With DFT (LDA), we obtain for Ge-site Sb (site 1 of 2) in tetragonal ordered Hf0.5Zr0.5GeO4 in I-4m2 (1 in 6) a calculated width of the largest electronic gap close to EF of 2.646 eV and a calculated electronic gap between occupied and empty levels of 0.000 eV.

Calculations on a neutral vacancy on the S sublattice (site 3 of 7) in triclinic ordered SnS1.75Se0.25 in P1 (24-atom cell) with HSE06@PBE yield a calculated width of the largest electronic gap close to EF of 1.152 eV and a calculated electronic gap between occupied and empty levels of 1.152 eV.